Relaxed structures from a DFT study of Si on In's site next to interstitial H in InP (F-43m)

They can include metastable forms and reference structures, such as a clean host or a free molecule. Learned potentials proposed many of the starting structures, and made any amorphous part.

A periodic cell (HIn127P128Si, charge +2), relaxed in HSE06:
257
Lattice="-11.8042 11.8042 11.8042 11.8042 -11.8042 11.8042 11.8042 11.8042 -11.8042" pbc="T T T"
In 11.805 8.859 -8.845
In 8.857 11.805 -8.847
P 7.382 7.38 -7.371
P 13.28 7.396 -7.358
P 10.336 10.338 -7.365
P 7.391 13.28 -7.363
In 5.913 5.912 -5.886
In 11.807 5.908 -5.893
In 8.86 8.86 -5.893
In 5.908 11.809 -5.894
P 7.382 4.429 -4.422
P 13.279 4.426 -4.426
P 4.427 7.378 -4.422
P 10.34 7.393 -4.418
P 7.386 10.335 -4.42
P 4.425 13.28 -4.427
P 7.372 16.233 -4.431
In 14.756 5.896 -2.951
In 5.895 14.759 -2.954
In 5.905 2.955 -2.945
In 2.955 5.9 -2.944
In 8.861 5.91 -2.949
In 5.907 8.858 -2.949
In 11.814 8.87 -2.942
In 8.855 11.813 -2.942
P 7.378 1.476 -1.475
P 19.18 1.475 -1.475
P 4.431 4.429 -1.471
P 10.33 4.426 -1.48
P 16.237 4.425 -1.482
P 1.479 7.372 -1.471
P 7.393 7.393 -1.475
P 13.278 7.376 -1.48
P 4.426 10.328 -1.477
P 10.363 10.371 -1.467
P 1.485 13.275 -1.478
P 7.368 13.28 -1.477
P 4.422 16.233 -1.48
P 1.48 19.184 -1.478
In 11.803 0.005 -0.007
In 17.709 0.005 0.004
In 14.763 2.948 -0.009
In 2.947 2.953 -0.004
In 8.857 2.951 -0.007
In 20.654 2.95 0.001
In 5.91 5.912 -0.006
In 11.804 5.898 -0.003
In 17.705 5.896 -0.001
In 14.745 8.829 0.009
In 2.951 8.855 -0.002
In 8.87 8.875 -0.001
In 0.016 11.806 0.004
In 5.893 11.805 0.001
In 2.954 14.757 0.003
In 8.825 14.752 0.006
In 0.021 17.716 0.013
In 5.895 17.704 -0.004
P 13.276 -1.468 1.479
P 19.181 -1.479 1.478
P 4.428 1.471 1.466
P 10.331 1.477 1.471
P 16.236 1.478 1.478
P 22.129 1.472 1.474
P 1.464 4.43 1.467
P 7.382 4.429 1.467
P 13.292 4.43 1.463
P 4.428 7.38 1.47
P 10.33 7.382 1.469
P 1.479 10.326 1.481
P 7.373 10.329 1.473
P 13.276 10.318 1.478
P -1.468 13.279 1.478
P 4.421 13.275 1.482
P 10.304 13.279 1.483
P 1.483 16.234 1.486
P 7.365 16.23 1.48
P -1.474 19.18 1.479
P 4.421 19.176 1.472
P 1.469 22.13 1.471
In 2.946 0.002 2.934
In 8.865 -0.013 2.935
In 5.911 2.943 2.926
In 11.826 2.946 2.929
In -0.007 2.954 2.941
In 2.938 5.911 2.929
In 8.849 5.908 2.938
In -0.009 8.859 2.949
In 5.897 8.854 2.947
In 17.715 -2.931 2.976
In 14.762 0.005 2.951
In 17.716 2.949 2.958
In 14.758 5.898 2.951
In 11.792 8.844 2.962
In 2.952 11.795 2.962
In 8.833 11.792 2.964
In 0.009 14.758 2.957
In 5.892 14.752 2.957
In -2.934 17.714 2.971
In 2.951 17.717 2.967
P 4.412 -1.498 4.4
P 10.335 -1.485 4.42
P 16.229 -1.469 4.436
P 1.473 1.475 4.418
P 7.386 1.471 4.413
P 13.284 1.477 4.423
P -1.483 4.425 4.421
P 4.427 4.427 4.394
P 10.362 4.446 4.392
P 16.235 4.426 4.424
P 1.471 7.376 4.425
P 7.376 7.379 4.425
P 13.286 7.382 4.424
P -1.489 10.338 4.418
P 4.425 10.311 4.442
P 10.322 10.325 4.432
P 1.477 13.276 4.43
P 7.37 13.277 4.433
P -1.471 16.229 4.434
P 4.423 16.232 4.432
In 5.917 -0.059 5.838
In 8.925 2.938 5.83
In 8.864 -2.965 5.891
In 14.759 -2.971 5.888
In 2.947 -2.929 5.931
In 0.004 0.014 5.913
In 11.819 -0.013 5.889
In -2.936 2.954 5.921
In 2.948 2.971 5.853
In 14.761 2.951 5.897
In -0.02 5.91 5.884
In 5.874 5.909 5.864
In 11.816 5.908 5.906
In 2.944 8.836 5.916
In -2.96 8.86 5.894
In 8.846 8.851 5.909
In -0.006 11.805 5.898
In 5.896 11.798 5.91
In 11.79 11.792 5.921
In 8.856 14.75 5.899
In -2.971 14.758 5.887
In 2.95 14.755 5.905
In 5.902 17.704 5.901
P 4.412 1.443 7.321
P 7.45 4.473 7.305
P 13.275 -7.378 7.389
P 4.424 -4.425 7.378
P 10.332 -4.433 7.374
P 7.385 -1.482 7.37
P 13.285 -1.491 7.366
P 1.492 -1.415 7.426
P -1.441 1.487 7.419
P 10.341 1.471 7.369
P 1.462 4.407 7.359
P 13.288 4.429 7.373
P 4.421 7.332 7.414
P -1.483 7.38 7.372
P 10.33 7.379 7.379
P -4.434 10.335 7.369
P 1.472 10.326 7.377
P 7.368 10.316 7.387
P -7.377 13.28 7.387
P -1.49 13.28 7.363
P 4.425 13.279 7.379
P 10.321 13.277 7.385
In 6.293 2.615 8.461
In 5.913 -2.966 8.842
In 11.82 -2.969 8.846
In 8.917 -0.059 8.838
In 14.759 -0.009 8.845
In 11.828 2.943 8.843
In -2.968 5.912 8.842
In 2.838 5.925 8.836
In 14.76 5.912 8.845
In -5.905 8.858 8.848
In -0.026 8.873 8.844
In -2.96 11.809 8.847
In 2.946 11.809 8.85
In -0.008 14.753 8.843
In 5.907 14.754 8.847
In 11.798 -8.857 8.862
In 8.854 -5.904 8.853
In 2.985 0.035 8.923
In 0.013 2.984 8.897
In 8.89 5.909 8.881
In 5.891 8.85 8.863
In 11.807 8.854 8.857
In -8.855 11.805 8.861
In 8.845 11.798 8.859
H 4.788 3.463 9.965
P 13.272 -10.334 10.333
P 10.323 -7.377 10.331
P 7.377 -4.425 10.331
P 4.422 -1.496 10.332
P 10.355 -1.498 10.343
P 7.433 1.443 10.342
P -1.5 4.427 10.334
P 10.361 4.427 10.327
P 7.34 7.333 10.333
P -4.432 7.378 10.327
P 1.449 7.403 10.347
P -7.377 10.328 10.328
P -1.486 10.335 10.33
P 4.425 10.333 10.329
P 10.312 10.311 10.33
P 1.472 13.282 10.323
P 1.595 1.624 10.494
P 4.064 4.446 10.691
In 11.787 -5.891 11.803
In 8.823 -2.929 11.808
In 5.832 0.035 11.769
In 8.902 2.971 11.806
In 0.001 5.873 11.78
In -2.938 8.833 11.799
In 8.839 8.836 11.81
In -8.852 8.855 11.803
In 2.947 8.881 11.807
In -5.894 11.795 11.8
In 11.792 11.795 11.803
In 0.014 0.024 11.853
Si 2.831 2.937 11.924
In 5.919 5.926 11.917
P 4.261 1.624 13.159
P 1.54 4.299 13.214
P 7.376 -7.378 13.28
P 4.43 -4.428 13.28
P 10.308 -4.408 13.279
P 7.329 -1.415 13.262
P 7.396 4.407 13.292
P -1.451 7.344 13.279
P 4.408 7.403 13.305
P -4.416 10.313 13.274
In 5.892 -2.935 14.745
In 2.902 0.024 14.741
In 5.857 2.984 14.741
In -5.896 8.835 14.739
In 0.006 8.846 14.749
In 8.843 -5.896 14.752
In 8.842 0.014 14.751
In -0.017 2.903 14.772
In -2.954 5.892 14.753
In 2.975 5.874 14.754
P 7.368 -4.411 16.219
P 4.417 -1.434 16.195
P 7.335 1.488 16.196
P -1.463 4.422 16.217
P 1.475 7.344 16.205
P -4.424 7.371 16.227
P 1.468 1.474 16.255
P 4.421 4.427 16.255
In 5.899 -5.894 17.698
In 2.951 -2.929 17.689
In 5.893 0.009 17.704
In 2.945 2.948 17.734
In 0.002 5.892 17.709
P 4.425 -4.411 19.166
P 1.478 -1.475 19.185
P -4.421 4.428 19.176

A periodic cell (HIn127P128Si), relaxed in HSE06:
257
Lattice="-11.8042 11.8042 11.8042 11.8042 -11.8042 11.8042 11.8042 11.8042 -11.8042" pbc="T T T"
In 11.805 8.854 -8.855
In 8.854 11.806 -8.855
P 7.372 7.373 -7.369
P 13.275 7.376 -7.376
P 10.328 10.329 -7.378
P 7.375 13.276 -7.376
In 5.898 5.899 -5.884
In 11.796 5.901 -5.899
In 8.851 8.852 -5.901
In 5.9 11.797 -5.899
P 7.335 4.412 -4.384
P 13.278 4.427 -4.427
P 4.411 7.335 -4.384
P 10.319 7.373 -4.422
P 7.372 10.32 -4.422
P 13.275 10.327 -4.425
P 4.426 13.279 -4.427
P 10.326 13.276 -4.425
In 11.802 2.952 -2.95
In 17.703 2.951 -2.952
In 14.754 5.903 -2.952
In 11.796 8.85 -2.95
In 2.951 11.803 -2.95
In 8.849 11.797 -2.95
In 5.902 14.755 -2.952
In 2.95 17.704 -2.952
In 5.805 3.006 -2.855
In 3.005 5.806 -2.855
In 8.834 5.899 -2.948
In 5.898 8.835 -2.948
P 7.379 1.498 -1.496
P 19.179 1.476 -1.476
P 10.326 4.428 -1.477
P 16.228 4.426 -1.475
P 7.334 7.335 -1.461
P 1.498 7.38 -1.496
P 13.278 7.378 -1.476
P 4.427 10.327 -1.477
P 10.311 10.312 -1.471
P 7.377 13.279 -1.476
P 4.425 16.229 -1.475
P 1.475 19.179 -1.476
P 1.547 1.548 -1.42
P 4.205 4.206 -1.255
In 5.805 5.806 -0.055
In 0.016 0.017 -0.006
In 11.804 0 -0.001
In 17.704 -0.002 0.002
In 14.754 2.948 0.003
In 20.652 2.946 0.005
In 8.853 2.951 0
In 11.802 5.901 -0.001
In 17.703 5.903 0
In 8.824 8.825 -0.003
In 2.95 8.854 0
In -0.001 11.805 -0.001
In 5.9 11.803 -0.001
In 11.793 11.794 -0.002
In 2.947 14.755 0.003
In -0.003 17.705 0.002
In 5.902 17.704 0
In 2.945 20.653 0.005
Si 2.545 2.546 0.405
H 1.663 1.664 1.287
P 4.37 1.548 1.403
P 1.547 4.371 1.403
P 13.279 -1.475 1.476
P 19.179 -1.477 1.479
P 7.344 -1.444 1.467
P 10.33 1.477 1.474
P 16.228 1.47 1.481
P 7.379 4.447 1.452
P 13.28 4.43 1.478
P 19.179 4.427 1.475
P -1.445 7.345 1.467
P 4.446 7.38 1.452
P 10.329 7.38 1.475
P 1.476 10.331 1.474
P 7.38 10.33 1.475
P -1.476 13.28 1.476
P 4.429 13.281 1.478
P 1.469 16.229 1.481
P -1.478 19.18 1.479
P 4.426 19.179 1.475
In 5.896 -2.946 2.949
In 2.956 0.017 2.934
In 8.845 0.008 2.943
In 0.016 2.957 2.934
In 5.895 2.999 2.916
In -2.947 5.897 2.949
In 2.998 5.896 2.916
In 8.851 5.907 2.944
In 0.007 8.846 2.943
In 5.906 8.852 2.944
In 17.705 -2.954 2.958
In 11.801 -2.947 2.951
In 14.756 -0.01 2.961
In 17.704 2.949 2.953
In 11.804 2.952 2.951
In 14.753 5.909 2.957
In 11.803 8.857 2.953
In -2.948 11.802 2.951
In 2.952 11.805 2.951
In 8.856 11.804 2.953
In -0.011 14.757 2.961
In 5.908 14.754 2.957
In -2.955 17.705 2.958
In 2.948 17.705 2.953
P 7.375 -4.422 4.422
P 13.279 -4.424 4.425
P 4.421 -1.469 4.42
P 10.319 -1.47 4.421
P 16.225 -1.492 4.443
P 1.477 1.478 4.426
P 7.344 1.484 4.395
P 13.279 1.475 4.426
P -1.47 4.422 4.42
P 4.425 4.426 4.431
P 10.323 4.428 4.422
P 16.229 4.428 4.427
P 1.483 7.345 4.395
P -4.423 7.376 4.422
P 7.379 7.38 4.427
P 13.28 7.389 4.437
P -1.471 10.32 4.421
P 4.427 10.324 4.422
P 10.333 10.334 4.435
P -4.425 13.28 4.425
P 1.474 13.28 4.426
P 7.388 13.28 4.437
P -1.493 16.226 4.443
P 4.427 16.23 4.427
In 5.902 -5.9 5.9
In 11.81 -5.897 5.904
In 14.757 -2.979 5.93
In 2.947 -2.948 5.899
In 8.85 -2.949 5.9
In 0.001 0.002 5.901
In 5.896 0.002 5.897
In 11.801 0 5.898
In -2.949 2.948 5.899
In 2.945 2.946 5.907
In 8.836 2.95 5.884
In 14.755 2.95 5.902
In -5.901 5.903 5.9
In 0.001 5.897 5.897
In 5.905 5.906 5.904
In 11.801 5.902 5.901
In 2.949 8.837 5.884
In -2.95 8.851 5.9
In 8.855 8.856 5.904
In -5.898 11.811 5.904
In -0.001 11.802 5.898
In 5.902 11.802 5.901
In -2.98 14.758 5.93
In 2.949 14.756 5.902
P 7.378 -7.378 7.377
P 13.302 -7.357 7.376
P 4.426 -4.424 7.375
P 10.327 -4.424 7.375
P 7.375 -1.471 7.373
P 13.279 -1.474 7.375
P 4.426 1.476 7.38
P 10.317 1.476 7.366
P -4.425 4.427 7.375
P 1.475 4.427 7.38
P 7.377 4.426 7.377
P 13.277 4.426 7.375
P -7.379 7.379 7.377
P -1.472 7.376 7.373
P 4.425 7.378 7.377
P 10.332 7.382 7.379
P -4.425 10.328 7.375
P 1.475 10.318 7.366
P 7.381 10.333 7.379
P -7.358 13.303 7.376
P -1.475 13.28 7.375
P 4.425 13.278 7.375
In 8.851 -5.898 8.849
In 11.81 -2.953 8.848
In 11.797 2.95 8.846
In -5.899 8.852 8.849
In -2.954 11.811 8.848
In 2.949 11.798 8.846
In 11.838 -8.806 8.859
In 5.902 -2.949 8.851
In 2.948 -0.002 8.854
In 8.854 -0.002 8.853
In -0.003 2.949 8.854
In 5.902 2.951 8.855
In -2.95 5.903 8.851
In 2.95 5.903 8.855
In 8.854 5.904 8.852
In -0.003 8.855 8.853
In 5.903 8.855 8.852
In 11.805 8.858 8.858
In -8.806 11.839 8.859
In 8.857 11.806 8.858
P 10.323 -7.378 10.329
P 7.378 -4.426 10.329
P 4.427 -1.476 10.329
P 10.332 -1.48 10.327
P 1.469 1.47 10.331
P 7.379 1.474 10.329
P 13.276 1.477 10.325
P -1.477 4.428 10.329
P 4.425 4.426 10.331
P 10.327 4.426 10.327
P -4.427 7.379 10.329
P 1.473 7.38 10.329
P 7.379 7.38 10.328
P -7.379 10.324 10.329
P -1.481 10.333 10.327
P 4.425 10.328 10.327
P 10.334 10.335 10.333
P 1.476 13.277 10.325
In 11.838 -5.908 11.757
In 2.949 -2.951 11.804
In 8.87 -2.967 11.806
In 5.908 -0.006 11.806
In 2.947 2.948 11.805
In -2.952 2.95 11.804
In 8.852 2.951 11.805
In -0.007 5.909 11.806
In 5.902 5.903 11.805
In -2.968 8.871 11.806
In 2.951 8.853 11.805
In 8.855 8.856 11.807
In -5.909 11.839 11.757
P 10.328 -10.326 13.277
P 4.425 -4.424 13.281
P 1.474 -1.475 13.279
P 7.388 -1.486 13.279
P -1.476 1.475 13.279
P 4.429 1.473 13.278
P -4.425 4.426 13.281
P 1.472 4.43 13.278
P 7.377 4.427 13.28
P -1.487 7.389 13.279
P 4.426 7.378 13.28
P -10.327 10.329 13.277
In 5.902 -2.95 14.757
In 2.952 0 14.754
In -0.001 2.952 14.754
In 5.9 2.952 14.756
In -2.951 5.902 14.757
In 2.951 5.901 14.756
P 4.427 -1.471 16.235
P 1.476 1.477 16.229
P -1.472 4.428 16.235
P 4.427 4.428 16.232
In 2.949 -2.933 17.723
In 0.007 0.007 17.714
In -2.934 2.949 17.723
In 2.95 2.951 17.705
P 1.483 -1.444 19.215
P -1.445 1.484 19.215

A periodic cell (HIn127P128Si, charge +2), relaxed in DD-r2SCAN (10.3% exact exchange):
257
Lattice="-11.784 11.784 11.784 11.784 -11.784 11.784 11.784 11.784 -11.784" pbc="T T T"
In 11.784 8.844 -8.829
In 8.84 11.784 -8.831
P 7.368 7.367 -7.358
P 10.317 10.319 -7.352
P 13.256 7.384 -7.343
P 7.378 13.257 -7.349
In 5.901 5.901 -5.874
In 11.786 5.898 -5.881
In 8.844 8.844 -5.883
In 5.896 11.788 -5.883
P 7.368 4.421 -4.413
P 13.255 4.418 -4.417
P 4.418 7.365 -4.413
P 10.32 7.38 -4.41
P 16.199 7.366 -4.417
P 7.372 10.316 -4.412
P 7.359 16.205 -4.422
In 5.894 2.949 -2.938
In 2.949 5.889 -2.938
In 8.845 5.9 -2.943
In 14.73 5.886 -2.945
In 5.895 8.842 -2.943
In 11.793 8.853 -2.936
In 8.837 11.792 -2.937
In 5.883 14.733 -2.948
P 7.364 1.473 -1.47
P 19.146 1.472 -1.471
P 4.422 4.421 -1.467
P 10.311 4.418 -1.476
P 16.208 4.417 -1.478
P 1.475 7.359 -1.467
P 7.379 7.38 -1.471
P 13.254 7.363 -1.476
P 4.417 10.31 -1.473
P 10.345 10.353 -1.464
P 1.481 13.252 -1.474
P 7.354 13.257 -1.474
P 4.413 16.205 -1.477
P 1.477 19.151 -1.474
In 11.782 0.004 -0.005
In 17.678 0.005 0.005
In 2.941 2.948 -0.003
In 8.841 2.946 -0.005
In 14.737 2.943 -0.007
In 20.618 2.945 0.002
In 5.899 5.902 -0.005
In 11.782 5.887 -0.002
In 17.674 5.886 0
In 2.945 8.84 -0.001
In 14.719 8.813 0.01
In 8.854 8.86 0
In 0.016 11.785 0.006
In 5.882 11.785 0.002
In 2.948 14.732 0.005
In 8.809 14.727 0.007
In 0.021 17.685 0.014
In 5.883 17.673 -0.003
P 13.252 -1.466 1.478
P 19.147 -1.477 1.476
P 4.419 1.468 1.465
P 10.312 1.474 1.47
P 16.207 1.475 1.477
P 22.089 1.469 1.472
P 1.461 4.422 1.466
P 7.368 4.421 1.465
P 13.268 4.422 1.462
P 19.147 4.418 1.475
P 4.42 7.367 1.469
P 10.312 7.369 1.467
P 1.476 10.307 1.48
P 7.36 10.311 1.471
P 13.253 10.3 1.477
P -1.466 13.256 1.477
P 4.413 13.252 1.481
P 10.285 13.256 1.481
P 1.48 16.206 1.485
P 7.352 16.203 1.478
P -1.473 19.147 1.477
P 4.412 19.143 1.471
P 1.466 22.091 1.47
In 2.94 0.001 2.93
In 8.848 -0.012 2.933
In 14.735 0.004 2.947
In -0.008 2.948 2.937
In 5.9 2.938 2.923
In 11.804 2.941 2.926
In 2.932 5.901 2.925
In 8.833 5.897 2.934
In 14.732 5.887 2.947
In -0.01 8.844 2.946
In 5.887 8.839 2.943
In 17.683 -2.928 2.971
In 17.685 2.944 2.955
In 11.772 8.828 2.958
In 2.946 11.775 2.959
In 8.817 11.772 2.96
In 0.009 14.732 2.954
In 5.881 14.727 2.953
In -2.93 17.683 2.967
In 2.945 17.687 2.964
P 4.403 -1.495 4.394
P 10.316 -1.482 4.414
P 16.2 -1.468 4.429
P 1.469 1.472 4.412
P 7.371 1.469 4.408
P 13.26 1.474 4.417
P -1.482 4.417 4.415
P 4.419 4.419 4.388
P 10.342 4.439 4.387
P 16.206 4.418 4.418
P 1.468 7.363 4.419
P 7.363 7.367 4.418
P 13.262 7.369 4.418
P -1.487 10.319 4.413
P 4.417 10.293 4.436
P 10.304 10.308 4.425
P 1.473 13.253 4.424
P 7.356 13.254 4.427
P -1.469 16.201 4.428
P 4.415 16.204 4.425
In 5.904 -0.057 5.831
In 8.906 2.935 5.824
In 2.942 2.965 5.844
In 8.847 -2.959 5.883
In 14.733 -2.966 5.879
In 2.94 -2.923 5.923
In 0.002 0.013 5.903
In 11.797 -0.012 5.881
In -2.932 2.948 5.913
In 14.735 2.946 5.888
In -0.021 5.899 5.875
In 5.863 5.9 5.855
In 11.795 5.897 5.896
In -2.956 8.844 5.886
In 2.938 8.82 5.907
In 8.831 8.837 5.899
In -0.007 11.784 5.889
In 5.885 11.778 5.901
In 11.769 11.772 5.912
In -2.967 14.732 5.878
In 2.944 14.729 5.896
In 8.84 14.725 5.889
In 5.89 17.674 5.892
P 4.402 1.442 7.312
P 1.459 4.398 7.347
P 7.432 4.468 7.298
P 13.251 -7.365 7.378
P 10.313 -4.425 7.363
P 7.37 -1.478 7.359
P 13.26 -1.489 7.354
P 1.488 -1.412 7.415
P -1.44 1.484 7.408
P 10.321 1.469 7.358
P 16.2 1.473 7.365
P 13.264 4.421 7.361
P 4.414 7.32 7.402
P -1.48 7.367 7.362
P 10.312 7.367 7.367
P -4.427 10.316 7.358
P 1.469 10.307 7.366
P 7.355 10.299 7.375
P -7.365 13.257 7.376
P -1.489 13.257 7.352
P 4.417 13.256 7.367
P 10.303 13.254 7.373
In 6.274 2.616 8.456
In 11.777 -8.841 8.849
In 8.838 -5.894 8.839
In 5.901 -2.961 8.828
In 11.798 -2.964 8.833
In 8.899 -0.057 8.825
In 14.732 -0.01 8.83
In 11.807 2.938 8.83
In -2.964 5.901 8.828
In 2.836 5.913 8.82
In 14.734 5.902 8.83
In -5.896 8.842 8.835
In 5.881 8.836 8.849
In 11.787 8.839 8.843
In -0.026 8.856 8.831
In -8.841 11.785 8.848
In -2.956 11.788 8.834
In 2.94 11.789 8.836
In 8.829 11.778 8.845
In -0.009 14.728 8.829
In 5.897 14.729 8.833
In 2.977 0.035 8.909
In 0.012 2.977 8.883
In 8.875 5.9 8.866
H 4.783 3.445 9.946
P 13.248 -10.316 10.317
P 10.304 -7.364 10.315
P 7.363 -4.418 10.315
P 4.413 -1.494 10.316
P 10.335 -1.495 10.327
P 7.417 1.442 10.328
P -1.498 4.419 10.318
P 10.342 4.419 10.311
P 7.327 7.321 10.316
P -4.425 7.365 10.311
P 1.449 7.387 10.329
P -7.365 10.31 10.312
P -1.484 10.316 10.314
P 4.417 10.315 10.313
P 10.294 10.293 10.313
P 1.469 13.259 10.306
P 1.592 1.621 10.477
P 4.062 4.433 10.667
In 11.766 -5.881 11.785
In 8.807 -2.923 11.789
In 0.013 0.023 11.832
In 5.82 0.035 11.752
In 8.886 2.965 11.788
In 0 5.863 11.761
In -8.837 8.84 11.784
In -2.933 8.818 11.781
In 8.823 8.82 11.791
In 2.942 8.864 11.788
In -5.885 11.774 11.781
In 11.771 11.775 11.783
Si 2.826 2.932 11.904
In 5.91 5.913 11.894
P 4.253 1.621 13.138
P 7.315 -1.412 13.242
P 1.538 4.292 13.192
P 4.422 -4.421 13.259
P 10.289 -4.4 13.258
P 7.382 4.398 13.271
P -1.448 7.331 13.258
P 4.4 7.387 13.281
P -4.409 10.295 13.253
In 8.827 -5.886 14.728
In 5.882 -2.93 14.721
In 2.897 0.023 14.717
In 8.826 0.013 14.727
In -0.017 2.899 14.747
In 5.846 2.977 14.718
In -2.951 5.882 14.729
In 2.968 5.863 14.729
In -5.887 8.82 14.716
In 0.005 8.831 14.725
P 7.355 -4.404 16.193
P 4.409 -1.431 16.169
P 1.465 1.472 16.228
P 7.322 1.484 16.169
P -1.461 4.415 16.19
P 4.412 4.419 16.228
P 1.471 7.331 16.178
P -4.417 7.359 16.201
In 5.888 -5.884 17.669
In 2.946 -2.924 17.659
In 5.882 0.008 17.676
In 2.939 2.943 17.705
In 0.001 5.882 17.68
P 4.417 -4.404 19.134
P -4.414 4.421 19.144
P 1.475 -1.473 19.154
